Calculated properties

With DFT-r2SCAN, we obtain for a vacancy of O next to interstitial H in HfO2 (Pca21) (remark: the atom fills the vacancy) a metastable ε(+2/+1) − Ev of 0.25 eV, a metastable ε(+1/0) − Ev of 4.42 eV and a metastable ε(0/-1) − Ev of 4.08 eV.